GLLB-SC run on HfZrSi2O8 (space group I-4), neutral Hf-on-Si antisite (site 1 of 2), 24-atom cell finished: calculated widest gap near the Fermi level = 7.403 eV, calculated gap between filled and empty levels = 7.403 eV